NbRuSr₂O₆ (P4/mmm, no. 123)
functional: PBE+rVV10L
remark: doubtful
spin polarization around the Fermi energy: -43.56 %

CoRu (R-3m), on the lattice of CoFe
functional: SCAN
remark: doubtful
spin polarization around the Fermi energy: -22.89 %

PbFe2HfO6 (R32), on the lattice of BaFe2HfO6
functional: PBEsol
remark: doubtful
spin polarization around the Fermi energy: -62.50 %

La4Ni3O10 (I4/mmm), +0.8% biaxial strain in the (001) plane
functional: PBEsol
remark: doubtful
spin polarization around the Fermi energy: -13.67 %
maximum site-projected spin moment: 0.245 μ_B

VGe₃ (Pm3̄n, no. 223), ε_[111] = -1.5%, uniaxial
functional: PBEsol
remark: doubtful
spin polarization around the Fermi energy: -39.39 %

CoPdGe (P6₃/mmc, no. 194)
functional: PBEsol
remark: not the ground state; doubtful
spin polarization around the Fermi energy: -35.92 %
maximum site-projected spin moment: 1.027 μ_B

Nb₃CrN₄ (R3̄m, no. 166)
functional: PBE
spin polarization around the Fermi energy: 1.56 %
maximum site-projected spin moment: 2.344 μ_B

CuPt₂LiO₆ (R32, no. 155)
functional: PBE
spin polarization around the Fermi energy: -20.19 %

MnSc₂S₄Cl₂ (I4/mmm, no. 139), +1.5% [110]/[001] shear strain
functional: PW91
remark: doubtful: the average over energy may be far from the value at the Fermi level itself, and can even change the other way
spin polarization around the Fermi energy: 89.89 %

NiCo₆Fe (Pm, no. 6)
functional: PBEsol
spin polarization around the Fermi energy: -68.82 %
maximum site-projected spin moment: 2.437 μ_B

PbFe2ZrO6 (P4/mmm), at 6 GPa
functional: PBEsol
remark: doubtful
spin polarization around the Fermi energy: -54.39 %

MoCr₄N₅ (R3̄m, no. 166)
functional: PBEsol
spin polarization around the Fermi energy: 61.47 %
maximum site-projected spin moment: 2.595 μ_B

RuZrSr₂O₆ (I4/m, no. 87), -4.5% equibiaxial strain in (001)
functional: r2SCAN+rVV10
spin polarization around the Fermi energy: -100 %
maximum site-projected spin moment: 1.444 μ_B

AlFeLa₂O₆ (P4/mmm, no. 123)
functional: PBE
spin polarization around the Fermi energy: -81.93 %

CoYS₃ (Pm3̄m, no. 221)
functional: PBEsol
remark: doubtful
spin polarization around the Fermi energy: -29.38 %
maximum site-projected spin moment: 0.263 μ_B

Ti3Co3Ge2Si (P-62m)
functional: PW91
spin polarization around the Fermi energy: 9.93 %
maximum site-projected spin moment: 0.210 μ_B

W2CoGa (Fm-3m)
functional: PBE
spin polarization around the Fermi energy: -48.14 %

Ce2BiO2 (I4/mmm), +3% biaxial strain in the (100) plane
functional: PBEsol
spin polarization around the Fermi energy: 90.24 %
maximum site-projected spin moment: 0.623 μ_B
strain-induced change in total energy: 11.56 meV/atom
direction-averaged in-plane stress σ_ip (positive for tension): 3.137 GPa

AuBe5-type Ni₅Hf, +3% [110] uniaxial strain, lateral dimensions fixed
functional: PBE
remark: doubtful
spin polarization around the Fermi energy: -19.76 %
maximum site-projected spin moment: 0.230 μ_B

H2PbFe2As2O10 (C2/m), -1% biaxial strain in the (100) plane
functional: PBE
spin polarization around the Fermi energy: -19.16 %
maximum site-projected spin moment: 3.804 μ_B
strain-induced change in total energy: 1.183 meV/atom
direction-averaged in-plane stress σ_ip (positive for tension): -1.476 GPa

RuAlO₃ (Pm3̄m, no. 221)
functional: PBE
remark: not the ground state
spin polarization around the Fermi energy: 22.85 %
Hill shear modulus: 79.12 GPa
Hill-averaged Young's modulus: 204.6 GPa
single-crystal elastic constant C11: 298.9 GPa
transverse sound velocity v_t of the polycrystalline aggregate: 3.708 km s⁻¹
Debye temperature Θ_D from the average sound velocity: 568.8 K

CoFe₄ (Fmmm, no. 69)
functional: PBE
spin polarization around the Fermi energy: 2.10 %
maximum site-projected spin moment: 2.496 μ_B

SnVSe₄, freestanding sheet, ε = +2% along the shortest lattice translation, zero transverse strain
functional: PBEsol
remark: doubtful
spin polarization around the Fermi energy: 48.87 %
maximum site-projected spin moment: 0.803 μ_B

CoSrOS (Pmmm, no. 47)
functional: revPBE
remark: doubtful
spin polarization around the Fermi energy: -80.14 %
maximum site-projected spin moment: 1.870 μ_B